Within r2SCAN+rVV10, a surface O atom (bonded to Si, and to Si of the adsorbate; 0.4 Å below the adsorbate-free surface's top heavy atom) beside the adsorbed product of the step O-H* + SiH2(NEt2)2 → O-SiH2(NEt2)* + HNEt2 on amorphous SiO2 with 4.1 OH per nm² (coverage 0.69 per nm²) (remark: one small patch, and a learned potential made the glass; the surface is metastable, as it has a lower form; the product may have lower forms) is found to have a r(O-Si) of 1.61 angstrom and a surface–adsorbate O–Si bond length of 1.63 angstrom.